First-principles data

Crystal	Functional	Remark	Result
single Y atom adsorbed on Rh(111)	transition-state theory on RPBE with PBEsol's prefactor	the same calculation in r2SCAN+rVV10 missed its lab check on barriers	rate per path of hopping in the easiest direction (25 °C) 3.2e+09 s⁻¹; rate per path of hopping in the easiest direction (100 °C) 1.1e+10 s⁻¹; rate per path of hopping in the easiest direction (250 °C) 4.9e+10 s⁻¹
single Sb atom adsorbed on Ti(0001)	transition-state theory on RPBE with PBEsol's prefactor	the same calculation in r2SCAN+rVV10 missed its lab check on barriers; only a scale, as the barrier is under 3 kT	rate per path of hopping in the easiest direction (25 °C) 3.6e+11 s⁻¹; rate per path of hopping in the easiest direction (100 °C) 5e+11 s⁻¹; rate per path of hopping in the easiest direction (250 °C) 7.4e+11 s⁻¹; rate per path of hopping in the easiest direction (400 °C) 9.3e+11 s⁻¹
one Pd atom adsorbed on bare NiSi(010) (Pnma, b < a and b < c)	transition-state theory on RPBE with r²SCAN+rVV10's prefactor	the same calculation in r2SCAN+rVV10 missed its lab check on barriers; probably depends on the cell's size; the thin slab distorts; the surface is metastable, as it has a lower form	rate per path of hopping in the easiest direction (25 °C) 230000 s⁻¹; rate per path of hopping in the easiest direction (100 °C) 6.4e+06 s⁻¹; rate per path of hopping in the easiest direction (250 °C) 2.8e+08 s⁻¹; rate per path of hopping in the easiest direction (400 °C) 2.3e+09 s⁻¹
isolated Ti adatom on Pt(111) under 1.5% biaxial tensile strain	transition-state theory on PBEsol	not checked against measurements	rate per path of hopping in the easiest direction (25 °C) 4e+07 s⁻¹; rate per path of hopping in the easiest direction (100 °C) 4.1e+08 s⁻¹; rate per path of hopping in the easiest direction (250 °C) 5.7e+09 s⁻¹; rate per path of hopping in the easiest direction (400 °C) 2.5e+10 s⁻¹
single Fe atom adsorbed on Cu(100)	transition-state theory on r²SCAN+rVV10	this method missed its lab check on barriers	rate per path of hopping in the easiest direction (25 °C) 2600 s⁻¹; rate per path of hopping in the easiest direction (100 °C) 190000 s⁻¹; rate per path of hopping in the easiest direction (250 °C) 2.4e+07 s⁻¹; rate per path of hopping in the easiest direction (400 °C) 3.6e+08 s⁻¹
single S atom adsorbed on Ag(100)	transition-state theory on PBEsol with r²SCAN+rVV10's prefactor	the same calculation in r2SCAN+rVV10 missed its lab check on barriers	rate per path of hopping in the easiest direction (25 °C) 0.016 s⁻¹; rate per path of hopping in the easiest direction (100 °C) 12 s⁻¹; rate per path of hopping in the easiest direction (250 °C) 24000 s⁻¹; rate per path of hopping in the easiest direction (400 °C) 1.6e+06 s⁻¹
isolated Ir adatom on Ni(111) under 1.5% biaxial tensile strain	transition-state theory on r²SCAN+rVV10 with RPBE's prefactor	not checked against measurements; only a scale, as the barrier is under 3 kT	rate per path of hopping in the easiest direction (100 °C) 1.7e+11 s⁻¹; rate per path of hopping in the easiest direction (250 °C) 3.4e+11 s⁻¹; rate per path of hopping in the easiest direction (400 °C) 5e+11 s⁻¹
lone Co adatom on the Cr-alloyed Ta(110) surface, with Cr in 25% of top-layer sites	transition-state theory on r²SCAN+rVV10 with PBEsol's prefactor	not checked against measurements; functionals disagree on its spin; the added element's arrangement is assumed	rate per path of hopping in the easiest direction (25 °C) 1.3 s⁻¹; rate per path of hopping in the easiest direction (100 °C) 400 s⁻¹; rate per path of hopping in the easiest direction (250 °C) 260000 s⁻¹; rate per path of hopping in the easiest direction (400 °C) 9.5e+06 s⁻¹
single Pt adatom on monolayer h-BN under 3% of biaxial tension	transition-state theory on r²SCAN+rVV10	this method missed its lab check on barriers	rate per path of hopping in the easiest direction (25 °C) 1.4 s⁻¹; rate per path of hopping in the easiest direction (100 °C) 370 s⁻¹; rate per path of hopping in the easiest direction (250 °C) 220000 s⁻¹; rate per path of hopping in the easiest direction (400 °C) 7.4e+06 s⁻¹
a single Ag adatom on Al(100)	transition-state theory on PBEsol with r²SCAN+rVV10's prefactor	the same calculation in r2SCAN+rVV10 missed its lab check on barriers	rate per path of hopping in the easiest direction (25 °C) 12 s⁻¹; rate per path of hopping in the easiest direction (100 °C) 2400 s⁻¹; rate per path of hopping in the easiest direction (250 °C) 970000 s⁻¹; rate per path of hopping in the easiest direction (400 °C) 2.7e+07 s⁻¹
single In atom adsorbed on Ru(10-10)	transition-state theory on r²SCAN+rVV10 with PBEsol's prefactor	this method missed its lab check on barriers; the program warned about an electronic state; the slab's magnetism may be an artefact	rate per path of hopping in the easiest direction (25 °C) 8.6e+08 s⁻¹; rate per path of hopping in the easiest direction (100 °C) 4.2e+09 s⁻¹; rate per path of hopping in the easiest direction (250 °C) 2.6e+10 s⁻¹; rate per path of hopping in the easiest direction (400 °C) 7.2e+10 s⁻¹
single Na atom adsorbed on Si(111) with a monolayer of Cl (one atop each top-layer Si atom)	transition-state theory on r²SCAN+rVV10	this method missed its lab check on barriers; may depend on the cell and k-mesh	rate per path of hopping in the easiest direction (25 °C) 7.4e+09 s⁻¹; rate per path of hopping in the easiest direction (100 °C) 2.6e+10 s⁻¹; rate per path of hopping in the easiest direction (250 °C) 1.1e+11 s⁻¹